Computed values

BaMg2PdGa (P4/mmm, No. 123) / DFT (r2SCAN) / V/N: 25.6 Å³/atom
K3NpSi2O8 (C2/m, No. 12) / DFT (r2SCAN) / effective valence band density of states (300 K): 4.9e+20 cm^-3 / energy offset ΔE to the next same-spin valence band: 0.30 eV / ΔE to VB top of opposite spin: 0.70 eV
Ra5CmO6 (C2/m) / hybrid DFT (HSE06) / calculated band-gap energy: 0.00 eV
TiNbMnFe (F-43m, No. 216) / DFT (r2SCAN) / V/N: 13.5 Å³/atom
FePd13 (C2/m, No. 12) / DFT (r2SCAN) / average Bader volume of Fe: 9.7 Å3 / average Bader volume of Pd: 15.6 Å3
RbLiBi2Mo4O16 (C2/c) / r²SCAN shifted to the HSE06 gap / direct absorption onset at α = 1 μm⁻¹: 3.97 eV / calculated excess of the optical onset over the energy gap: 0.01 eV / direct absorption onset at α = 10 μm⁻¹: 4.00 eV / linear absorption coefficient (direct transitions, 589 nm): 0.00 per μm / ideal solar conversion efficiency of a 0.5 micron thick PV cell without phonon-assisted absorption: 0.0 %
Cs3Ce2PuTe6 (C2/m, No. 12) / r²SCAN+rVV10 / formation energy relative to the convex hull: 0.0 meV atom⁻¹ / atomisation energy per atom: 4.09 eV/atom / calculated density: 5.61 g/cm³ / DFT+SOC formation energy: -1.595 eV/atom
cubic RbSrCl3 / r²SCAN+rVV10 / ∂Eg/∂p: 92.7 meV/GPa / calculated band gap volume deformation potential: -2.25 eV / calculated slope of the minimum direct gap vs. ln(V/V0): -1.90 eV / bulk modulus: 24.3 GPa
Li4Fe3Sn2V3O16 (P1, No. 1) / r²SCAN+U / number of electrons in occupied 3d states per V atom: 3.0 / mean energy of the filled vanadium 3d states measured from the valence band edge: -3.40 eV / number of electrons in occupied 2p states per O atom: 5.1 / mean energy of the filled oxygen 2p states measured from the valence band edge: -4.01 eV
HfCu2As2 (P-3m1, No. 164) / DFT (r2SCAN) / calculated band-gap energy: 0.00 eV
vacancy-ordered double perovskite K2TiCl6 (Fm-3m) / r²SCAN+rVV10 / bulk modulus B: 21 GPa
Ni2Ir (I4/mmm, No. 139) / DFT (r2SCAN) / R at λ = 450 nm: 69 % / R at λ = 550 nm: 69 % / R at λ = 633 nm: 72 % / R at λ = 650 nm: 73 %
westerveldite (iron arsenide) / DFT (r2SCAN) / average Bader charge of Fe: 0.47 e / average Bader charge of As: -0.47 e
La4BiTeSe2 (P2/m) / r²SCAN+rVV10 / average Bader volume of La: 24.3 Å3 / average Bader volume of Bi: 44.6 Å3 / average Bader volume of Te: 42.2 Å3 / average Bader volume of Se: 33.8 Å3
Sr2NiBr6 (P2_1/c, No. 14) / r²SCAN+U+rVV10 / hole effective mass at 3° from the normal to the ab plane: 3.2 mₑ / m* of holes at 3° from the a-axis: 32 mₑ
K2CeMgSe4 (P2/m, No. 10) / hybrid DFT (HSE06) / calculated smallest direct gap: 2.12 eV / calculated energy gap including spin-orbit interaction: 1.73 eV / calculated smallest direct gap including spin–orbit coupling (SOC): 1.99 eV
LuCoSi (Pnma, No. 62) / DFT (r2SCAN) / N(EF): 0.58 per eV per atom
Ca6Ag5Au (Cmmm, No. 65) / DFT (r2SCAN) / product of resistivity and electron mean free path along the least favourable axis: 10.7 ×10⁻¹⁶ Ω m²
Pb2NiPaS5 (Cmc2_1, No. 36) / hybrid DFT (HSE06) / calculated smallest direct gap: 1.66 eV / calculated energy gap including spin-orbit interaction: 1.62 eV
C34H28N4 (C2/m, No. 12) / r²SCAN+rVV10 / electron effective mass: 14.00 mₑ
La6SbP2Te3 (C2/m, No. 12) / r²SCAN+rVV10 / La-5d N(EF) per eV per La atom: 0.60 / La-4f N(EF) per eV per La atom: 0.081 / Sb-5s N(EF) per eV per Sb atom: 0.002 / Sb-5p N(EF) per eV per Sb atom: 0.083 / P-3p N(EF) per eV per P atom: 0.041 / Te-5s N(EF) per eV per Te atom: 0.002
Ce2HS2F (P-6m2, No. 187) / DFT (r2SCAN) / formation energy from the elements: -2.53 eV/atom
K3NiPd3O8 (C2/m, No. 12) / r²SCAN+U / largest sphere-integrated spin magnetic moment: 1.68 Bohr magnetons
CsYO2 (P6_3/mmc, No. 194) / DFT (r2SCAN) / Y–O nearest-neighbor distance: 2.33 Å / Cs–O nearest-neighbor distance: 3.07 Å